compound & symmetry & system & functional & remark & result \\
\hline
gas-phase reaction PH3 → PH2 + H & - & - & ωB97M(2)//PBE0-D3(BJ) & - & ΔH$_{diss}$(298 K) of the bond 346.1 kJ mol⁻¹ \\
a 5-atom Ag cluster on Cu(111) & - & unreacted with the surface & DFT-PBEsol & the same calculation in r2SCAN+rVV10 missed its lab check & energy of the heaped or upright form less the flat-lying form 0.48 eV \\
Ge & Fd$\bar{3}$m & hydrogen interstitial at the 30° Shockley partial, Burgers vector 1/6⟨112⟩, line along ⟨110⟩, glide plane (111), core structure: glide set, with its core atoms paired along the line, one defect per 16.1 Å of line & DFT-r2SCAN & this method missed its lab check in Si & binding energy to the dislocation (positive = attractive) at a Fermi level 0.09 eV above the VBM 0.66 eV; binding energy to the dislocation (positive = attractive) at a Fermi level 0.23 eV above the VBM 0.78 eV \\
NH$_{2}$/NH-terminated β-Si$_{3}$N$_{4}$(0001) with 6.0 NH$_{2}$ nm⁻² and 6.0 NH nm⁻² & - & N atom (in C4H15HfN4; bonded to 2 H and N; accepting an H bond from N) of the adsorbed product of the step N-Hf(NMe2)3* + N2H4 → N-Hf(NMe2)2(NHNH2)* + HNMe2 (earlier: Hf(NMe2)4 binds at N-H and loses NMe2 as HNMe2), coverage 0.67 per nm² & HSE06 ΔSCF on r2SCAN+rVV10 geometries & not checked against measurements; the product may have lower forms & N 1s core-electron binding energy shift (ΔCEBE) relative to N bound to 2 H and N in an isolated N$_{2}$H$_{4}$ molecule -2.18 eV \\
interstitial H near the Si(001)/Si$_{4}$O$_{5}$N$_{2}$ interface & - & 0.5 Å into the amorphous Si4O5N2 from interface 1, bonded to 1 Si at charge +1, bonded to 1 Si at charge -1 & DFT-HSE06 & one site in one model; includes a wider rearrangement of the stack; not converged with the cell's size; this method missed its lab check & +1/-1 CTL with respect to the VBM of Si 0.52 eV; (+1/-1) charge transition level below the CBM of Si 0.60 eV; +1/-1 CTL referenced to the VBM of amorphous Si$_{4}$O$_{5}$N$_{2}$ 3.00 eV; separation between the amorphous Si$_{4}$O$_{5}$N$_{2}$ conduction-band edge and the +1/-1 trap level, E$_{C}$ − E$_{t}$ 3.00 eV \\
D513 Ni2Al3(11-20) under a thin melt-quenched TiN layer & - & layer of 44 atoms per nm², mean of 2 samples, 135 Å² surface cell & PBEsol + Boltzmann transport & the same calculation in r2SCAN missed its lab check on pure metals; a learned potential made the layer; so thin a layer can crystallize, which makes the result depend on the cell & diffuse scattering fraction 1 - p (0 for specular scattering) 0.836; excess resistivity × film thickness per surface, thick-film limit, mean over current directions 23.25 μΩ cm nm; surface-scattering contribution to the resistivity–thickness product per surface, thick-film limit, current along [0001] 27.73 μΩ cm nm; surface-scattering contribution to the resistivity–thickness product per surface, thick-film limit, current along [1$\bar{1}$00] 18.77 μΩ cm nm \\
interstitial hydrogen in amorphous indium gallium zinc oxide (In:Ga:Zn = 2:1:2) & - & - & HISS & a learned potential made the glass; not checked against measurements & s.d. across samples of the charge transition level (CTL) for +1/-1 (each charge at its own lowest-energy site, hydride-only data for charge -1) 0.09 eV \\
amorphous InGaZnO4 & - & O atom (bonded to 1 In, 1 Ga and 1 Zn; 3.58 Å from the defect) at an O vacancy holding one H (charge +1; as H on metal; the missing O was bonded to 1 In, 1 Ga and 1 Zn; nearest metals Zn at 2.0 Å, Ga at 2.0 Å, In at 2.5 Å, Ga at 2.7 Å and Ga at 3.1 Å) & HSE06 on r2SCAN geometries & such values missed their lab check; a learned potential made the glass & nuclear quadrupole coupling constant C_Q of ¹⁷O 5.17 MHz \\